When LuCo (R-3m) is calculated with SCAN (remark: doubtful: it includes the strain energy of another functional's geometry), the energy relative to the Cmcm structure is 390.4 meV/atom.
When LiTaO3 (P4/mbm) is calculated with LDA (remark: doubtful: it includes the strain energy of another functional's geometry), the energy relative to the Cmcm structure is -120.1 meV/atom.